{"compound": "elementary step NH3(ads) + Cl(ads) → NH2(ads) + HCl(ads) on C54-TiSi2(131) (Si/Ti termination, axes a < b < c)", "method": "rev-vdW-DF2", "remark": "freeing the products takes more than this barrier; a reactant or product has no intact minimum", "N-H distance in the transition state (breaking bond) [Å]": 2.17, "H-Cl distance in the transition state (forming bond) [Å]": 1.31, "magnitude of the transition state's imaginary frequency (rigid slab) [cm-1]": 362, "net Bader charge on the adsorbate in the transition state [e]": -0.63, "zero-point correction to the forward barrier [eV]": -0.14}
{"compound": "CH3NH2(a) → CH3NH(a) + H(a) on Ti5Si3(0001)-Si/Ti", "method": "rev-vdW-DF2", "remark": "the program warned about an electronic state", "N-H distance in the transition state (breaking bond) [Å]": 1.27, "magnitude of the transition state's imaginary frequency (rigid slab) [cm-1]": 914, "net Bader charge on the adsorbate in the transition state [e]": -0.40, "zero-point correction to the forward barrier [eV]": -0.21}